Computed values

Formula	Symmetry	Case	Theory	Remark	Result
HfC (hafnium carbide)	Fm-3m	under uniaxial tension along [100], all other stress components relaxed	r²SCAN	past the first instability in r2SCAN	transverse strain along [010] at 25% tensile strain -2.6 %
BaZrO3 (barium zirconate)	Pm-3m	cubic perovskite structure, stretched along [100] with the remaining stresses relaxed to zero	r²SCAN	past the first instability in r2SCAN	transverse strain along [010] at 20% tensile strain -3.0 %; transverse strain along [010] at 22.5% tensile strain -3.2 %; transverse strain along [010] at 25% tensile strain -3.4 %; transverse strain along [010] at 27.5% tensile strain -3.7 %
MgF2 (magnesium fluoride)	P42/mnm	rutile type, tensile loading in the [110] direction, transverse and shear stresses relaxed	r²SCAN	past the first instability in r2SCAN	transverse strain along [001] at 10% tensile strain -2.1 %; transverse strain along [001] at 12.5% tensile strain -2.4 %; transverse strain along [001] at 15% tensile strain -2.6 %; transverse strain along [001] at 17.5% tensile strain -2.7 %
Ru (ruthenium)	Fm-3m	pulled along [100] under a steady isostatic pressure of 8 GPa, otherwise free to deform, stress and strain zeroed after pressurization	r²SCAN	past the first instability in r2SCAN	transverse strain along [010] at 10% tensile strain -2.7 %; transverse strain along [010] at 12.5% tensile strain -3.2 %; transverse strain along [010] at 15% tensile strain -3.6 %; transverse strain along [010] at 17.5% tensile strain -4.1 %; transverse strain along [010] at 20% tensile strain -4.6 %; transverse strain along [010] at 22.5% tensile strain -5.1 %
TiN (titanium nitride)	Fm-3m	ordered Sc-for-Ti substitution (1 per 8 Ti sites), neutral Ti7ScN8 cell of symmetry Fm-3m, in tension along [100], other stresses relaxed	r²SCAN	-	transverse strain perpendicular to the loading direction and to [010] at 15% tensile strain -2.1 %; transverse strain perpendicular to the loading direction and to [010] at 17.5% tensile strain -2.4 %; transverse strain perpendicular to the loading direction and to [010] at 20% tensile strain -2.7 %
W (tungsten)	Im-3m	ordered As-for-W substitution (1 per 16 W sites), uncharged W15As ordered cell, symmetry Pm-3m, pulled along [100] under uniaxial stress	r²SCAN	-	transverse strain along [010] at 1% tensile strain -0.3 %; transverse strain along [010] at 2.5% tensile strain -0.8 %; transverse strain along [010] at 5% tensile strain -1.5 %; transverse strain along [010] at 7.5% tensile strain -2.3 %; transverse strain along [010] at 10% tensile strain -3.1 %; transverse strain along [010] at 12.5% tensile strain -3.9 %
ZnS (zinc sulfide)	F-43m	under uniaxial tension along [110], all other stress components relaxed	r²SCAN	-	transverse strain perpendicular to the loading direction and to [001] at 1% tensile strain 0.0 %; transverse strain perpendicular to the loading direction and to [001] at 2.5% tensile strain 0.1 %; transverse strain perpendicular to the loading direction and to [001] at 5% tensile strain 0.2 %; transverse strain perpendicular to the loading direction and to [001] at 7.5% tensile strain 0.4 %; transverse strain perpendicular to the loading direction and to [001] at 10% tensile strain 0.6 %; transverse strain perpendicular to the loading direction and to [001] at 12.5% tensile strain 0.8 %